Simulation summary

Task: estimate the r2SCAN result for Bi diffusion along the coincidence interface of Cu(111) with N-terminated WC-type TaN(0001) (matched at 4:3 surface cells, rotated by 30°, TaN strained by -0.6% and -0.6%) (remark: this method missed its lab check; an idealized interface).
Answer: migration energy of the substitutional bismuth–copper vacancy complex along [-101] 1.24 eV and migration energy of the substitutional bismuth–copper vacancy complex along [1-21] 1.24 eV